First-principles data

| crystal | symmetry | method | ⟨d_NN⟩ (Co site, 10-fold coordination) [Å] |
|---|---|---|---|
| CoCu₃Al₈ | C2 | DFT (PBE) | 2.498 |
| CoNiGeSi | P2₁/m | DFT (PBEsol) | 2.476 |